hydroxylated α-cristobalite SiO2(101) (single silanols, 4.9 OH/nm²), band of the symmetric C-H stretch of CH3 bonded to N (4 modes per cell) at the reacting site after the step Hf-O-H* + SiH(NMe2)3 → Hf-O-SiH(NMe2)2* + HNMe2 (earlier: HfCl4 binds at O-H and loses Cl as HCl, then H2O replaces the grafted group's Cl with OH, releasing HCl (three times)), slab model with a cell area of 1.6 nm² by r²SCAN+rVV10 (remark: such values missed their lab check in r2SCAN+rVV10; the product may have lower forms) -> ω_harm (lowest mode of the band) 2960 1/cm, harmonic wave number of the uppermost mode in the band 2984 1/cm
a-Si3N4 with 4.3 NH2 sites/nm² and 4.3 NH sites/nm², band of the Si-N stretch of NH2 bonded to Si (mixed with the motion of the slab's own bonds; the higher in wavenumber of 2 such; 4 modes per cell) at the reacting site before the step N-H* + SiMe3(NMe2) → N-SiMe3* + HNMe2, slab model with a cell area of 1.2 nm² by r²SCAN+rVV10 (remark: such values missed their lab check in r2SCAN+rVV10; one small patch, and a learned potential made the glass) -> ω_harm (lowest mode of the band) 806 1/cm, harmonic wave number of the uppermost mode in the band 875 1/cm, harmonic vibrational frequency for an electric field normal to the surface 858 1/cm, band position (harmonic, electric vector parallel to the surface) 864 1/cm
otherwise H-covered Si(110), band of the rock of GeH3 bonded to Ge (2 modes per cell) at the reacting site after the step GeH4(g) → GeH3* + H* (at two bonded surface atoms (bare Ge and bare Ge)), 1.3 nm² cell by r²SCAN+rVV10 (remark: the product may have lower forms) -> ω_harm (lowest mode of the band) 468 1/cm, harmonic wave number of the uppermost mode in the band 477 1/cm